Simulation summary

| Formula | Case | Method | Remark | Binding energy of the Ir 4f7/2 photoemission line (zero at the Fermi level, calibrated using one measured line) [eV] | Ir 4f7/2 binding energy shift relative to the substrate peak [eV] |
|---|---|---|---|---|---|
| pristine Ir(111) | surface Ir atom (bonded to H and 9 Ir; level with the adsorbate-free surface's top heavy atom; one of 2 alike) beside reacted SiH(NMe2)3 (split into C6H18N3Si (on Ir) and H (on Ir)), surface concentration Γ = 0.98 nm⁻² | RPBE ΔSCF on r²SCAN+rVV10 geometries | its lab check passed, but had no case like this; other products may be lower | 60.34 | -0.47 |